We ran ωB97X-D3(BJ) on gaseous ScCl2(OMe)⁺ (doublet, cation of: dichloro(methoxo)scandium) and found that its Hirshfeld charge on Sc is 0.89 e, its charge on each chlorine atom by Hirshfeld partitioning is -0.13 e, its Hirshfeld charge of the OMe group is 0.37 e, its Hirshfeld atomic spin population of scandium is 0.01, its Hirshfeld ρs per Cl atom is 0.02 and its Hirshfeld spin population on the methoxo ligand is 0.96. We ran r²SCAN on substitutional Ir at the Al site of the Σ5 (310)[001] symmetric tilt grain boundary in CsCl-type IrAl (substituting for Al 2.0 Å from the boundary plane, one antisite atom per 0.85 nm²) (remark: not checked against measurements) and found that its bulk-to-segregation-site energy difference for the solute, substitutional in bulk IrAl as reference (negative = exothermic segregation) is -1.23 eV. We ran HSE06-D3(BJ)//r2SCAN+rVV10 on the reaction O-H* + RuO4 → O-RuO3(OH)* on amorphous Si₂N₂O surface terminated with 1.7 NH₂, 3.4 OH and 3.4 NH groups per nm² (1.18 nm² cell) (remark: r2SCAN+rVV10 missed its lab check on barriers; an electron probably moves on adsorption; its edge-sharing tetrahedra may be unusually reactive; its electronic state is in doubt; one patch of a glass that a learned potential made; the slab has a lower form) and found that its activation barrier relative to the adsorbed state is 1.37 eV. We ran r2SCAN+rVV10 on rutile TiO2 with 1 Al for Ti and 1 interstitial H in 8 formula units (lowest arrangement found, (110) film clamped to the lattice of SnO2, space group P1) (remark: not checked against measurements) and found that its average distance from Al to its bonded neighbors is 1.975 Å, its shortest Al–ligand distance is 1.950 Å, its effective co-ordination number of aluminum is 6, its maximum deviation of aluminum from its ideal crystallographic position is 0.12 Å, its average distance from Ti to its bonded neighbors is 1.925 Å and its shortest Ti–ligand distance is 1.741 Å. We ran scalar-relativistic LDA on an isolated pair of neutral N and Mg atoms (lowest electronic state found, relative to the separate atoms) (remark: not checked against measurements) and found that its energy relative to the separated atoms at R = 0.3 Å is 912.6 eV, its energy relative to the separated atoms at R = 0.35 Å is 636.4 eV, its energy relative to the separated atoms at R = 0.4 Å is 451.1 eV, its energy relative to the separated atoms at R = 0.45 Å is 324.6 eV, its energy relative to the separated atoms at R = 0.5 Å is 237.2 eV and its energy relative to the separated atoms at R = 0.6 Å is 132.9 eV. We ran ωB97M-V//ωB97X-D3(BJ) on gaseous SnHCl3 (name: trichlorohydridotin) and found that its change in cation energy upon geometry optimization from the neutral structure is -0.93 eV and its E(anion, optimized) − E(anion, neutral geometry) is -1.44 eV. We ran HSE06-D3(BJ)//r2SCAN+rVV10 on the etch step SOCl2(g) → Cl (on 3 Mo) + SOCl (near the surface, with no covalent bond to it) (SOCl2 breaking its S-Cl bond) on monolayer MoS2, with one top S in 16 missing (1.40 nm² cell) (remark: its k-points omit Γ, so the gap may be too wide; the path was followed in a higher electronic state) and found that its theoretical thin-slab band gap including surface states with the products adsorbed is 1.06 eV. We ran GGA-PBEsol on polar orthorhombic ZrO₂ (space group Pca2_1) with 6.25% of the cations replaced by Y and 6.25% by Nb ((001) film at 0% biaxial strain, one quasi-random Zr28Y2Nb2O64 cell, uniform polarization reversal with the polar and spacer layers swapping roles) (remark: the same calculation in r2SCAN+rVV10 missed its lab check; real films switch at far lower fields) and found that its homogeneous-switching coercive field from the path's steepest slope, forward is 8.0 MV/cm and its intrinsic switching field from the maximum slope of the energy path, backward is 9.1 MV/cm. When Hf on Si's site in CoSi2 (Fm-3m) is calculated with RPBE (remark: not checked against measurements), the E_f − E_f,min for Hf sites, Co-rich limit bounded by zero native defect formation energy is 0.00 eV, the E_f − E_f,min for Hf sites, Si-rich limit bounded by zero native defect formation energy is 0.32 eV and the relative formation energy of Hf (most stable site = 0) at chemical potentials midway between the two limits is 0.09 eV. When Cu_Hf in ordered Hf₀.₅Zr₀.₅O₂ (Pc) (polar orthorhombic phase, Hf and Zr in alternate (001) planes, charge -2, spin 1/2, about C1 symmetry, nucleus: Zr with 7 O at 2.02 to 2.37 Å, 3.62 Å from the atom with the most spin) is calculated with r2SCAN on HSE06 geometries, the integrated spin magnetization in the atom's Voronoi volume is 0.002 electrons. We ran r2SCAN+rVV10 on S-covered Cu(110) at a coverage of 2.8 S atoms/nm², starting from the clean surface (0.72 nm² cell) (remark: from a provisional projection) and found that its baseline mean ICOHP per surviving Cu–Cu back bond, prior to modification, surface Cu that goes on to bond 1 added S is -0.90 eV and its back-bond strength as mean ICOHP after modification, intact Cu–Cu bonds of surface Cu bonded to 1 added S is -0.82 eV. When the gas-phase reaction MoCl5 + C6H5OH → Mo(OC6H5)Cl4 + HCl (second reactant: a molecular model of a phenolic hydroxyl; surface modeled: an oxidised carbon mask, or a resist) is calculated with transition-state theory with Eckart tunneling on ωB97M-V//ωB97X-D3(BJ) (remark: not checked against measurements), the log10(k∞/k_coll) at 100 °C is -7.9, the log10(k∞/k_coll) at 200 °C is -7.7, the log10(k∞/k_coll) at 300 °C is -7.4 and the log10(k∞/k_coll) at 400 °C is -7.3. When P on O's site in α-quartz GeO2 (P3121) (with chemical potentials relative to the elements of 0 eV for P and 0 eV for O) is calculated with r2SCAN with HSE06 band edges (remark: not checked against measurements), the E_form at the VBM (q = +2) is -0.34 eV, the E_form at the VBM (q = +1) is 1.57 eV, the E_form at the VBM (q = 0) is 4.89 eV, the E_form at the VBM (q = -1) is 9.11 eV and the energy of defect formation with the Fermi level at the gap centre is 4.31 eV. We ran PW6B95-D3(BJ)//ωB97X-D3(BJ) on an intermediate of the gas-phase ligand exchange Al(CH3)3 + BH3 → AlH(CH3)2 + BH2CH3 (singlet, with both the old and the new bonds) (remark: not checked against measurements) and found that its ΔH(298 K) relative to separated reactants is -143.8 kJ mol⁻¹. We ran harmonic transition-state theory on RPBE//rev-vdW-DF2 on the splitting of cyclo[CH₂CH₂CH₂CHCH₂CH₂CHCH] into cycloocta-1,5-diene and atomic hydrogen on iridium (111) (all species adsorbed) (cod: 1,5-cyclooctadiene) and found that its log10 k_fwd (s⁻¹) at 200 °C is 5.5, its log10 k_fwd (s⁻¹) at 300 °C is 6.9, its log10 k_fwd (s⁻¹) at 400 °C is 7.9 and its lg(k_rev/s⁻¹) at 300 °C, site-normalised, unit coverages is 5.8. We ran r2SCAN on r2SCAN+rVV10 geometries on the reaction Si-O + H2 → Si-H + H-O of one molecule with one Si-O bond in organosilicate glass (SiCOH) with 25% of its bridges as Si-CH₂-Si (Si₃₂C₁₆O₄₈H₃₂ model) (at the bond with the lowest transition state found) (remark: barely checked against measurements; the glass is a bond-switching model; probably about 0.2 eV too low, to judge by coupled cluster on molecules) and found that its activation barrier ΔE‡ referenced to the molecule's most stable precursor state at the bond is 2.30 eV. When an O atom (neighbours Ga at 1.86 Å (which has 4 O), Zn at 1.91 Å (4 O), In at 2.13 Å (3 O); 3.41 Å from the defect) at an O vacancy (charge 0; the missing O was bonded to 1 In, 1 Ga and 2 Zn; nearest metals In at 1.5 Å, Zn at 2.2 Å, Zn at 2.3 Å, Ga at 2.7 Å and Zn at 3.5 Å) in amorphous In-Ga-Zn oxide (In:Ga:Zn = 1:1:2) is calculated with r²SCAN (remark: not checked against measurements; a learned potential made the glass; with the core hole its sign may differ), the O 1s binding energy shift without final-state effects, relative to the O average in the defect-free film is -0.32 eV and the ΔEB(O 1s, initial state) with respect to the same site in the defect-free cell is -0.68 eV. When Sn-doped monoclinic HfO₂ (P21/c) with 6.25% of cation sites substituted (clamped to the polar phase's (111) plane at 0% biaxial strain, in its own lowest orientation, one quasi-random Hf30Sn2O64 cell) is calculated with r2SCAN+rVV10 (remark: the monoclinic phase is strongly distorted), the average transverse effective charge Z*T of Sn is 4.41 e, the average transverse effective charge Z*T of Hf is 5.19 e and the average transverse effective charge Z*T of O is -2.57 e. When adsorbed RhH on the Si-terminated (011) surface of MnP-type RhSi (axis convention b < a < c) is calculated with optB88-vdW//rev-vdW-DF2 (remark: the same calculation in rev-vdW-DF2 missed its lab check), the E_f relative to Rh(s) and H₂(g) is 0.24 eV. When gaseous TaMe (name: methyltantalum) is calculated with ωB97X-D3(BJ), the ZPE correction is 0.897 eV, the harmonic wavenumber of the lowest-frequency vibration is 387 cm^-1 and the highest harmonic vibrational frequency is 3084 cm^-1. When the reaction SiCl3I* → SiCl2I* + Cl* on Si-terminated tetragonal WSi2(112) is calculated with harmonic transition-state theory on RPBE//rev-vdW-DF2 (remark: the reactant is unbound in this method, so this means little), the log10 k_fwd (s⁻¹) at 200 °C is 6.6, the log10 k_fwd (s⁻¹) at 300 °C is 7.7 and the log10 k_fwd (s⁻¹) at 400 °C is 8.6. When hydroxylated monoclinic HfO₂(001) with 7.6 μ-OH per nm², after adsorbing 1.9 HCl/nm² (1.05 nm² cell) is calculated with r2SCAN+rVV10, the average Bader charge on added Cl atoms coordinated to 1 Hf is -0.74 e and the average Cl–Hf distance for added Cl with 1 bonded Hf neighbours is 2.580 Å. When HfF₄ + HCl → HfClF₃ + HF (gas-phase protonolysis) is calculated with transition-state theory with Eckart tunneling on PW6B95-D3(BJ)//ωB97X-D3(BJ) (remark: the same calculation in ωB97M-V missed its lab check on rates), the log10 of the high-pressure-limit rate constant (cm³ molecule⁻¹ s⁻¹) at 100 °C is -14.9, the log10 of the high-pressure-limit rate constant (cm³ molecule⁻¹ s⁻¹) at 200 °C is -14.4, the log10 of the high-pressure-limit rate constant (cm³ molecule⁻¹ s⁻¹) at 300 °C is -14.1 and the log10 of the high-pressure-limit rate constant (cm³ molecule⁻¹ s⁻¹) at 400 °C is -13.8. When B4 ZnO with 2.08% Se occupancy of the anion site (stress-free, Zn48O47Se cell, single domain) is calculated with DFT-LDA (remark: not checked against measurements), the piezoelectric constant e33 is 1.31 C/m2, the piezoelectric constant e31 is -0.67 C/m2, the piezoelectric constant e15 is -0.52 C/m2 and the clamped-film piezoelectric coefficient e31,f is -1.34 C/m2.